formula & space group & method & mean atomic volume [Å³ per atom] \\
\hline
Cu2HgSiTe2S2 & Fmm2 & PET-OMAD-S (machine-learned potential) & 23.0 \\
MoCr & Fd$\bar{3}$m, No. 227 & DFT-r2SCAN & 13.6 \\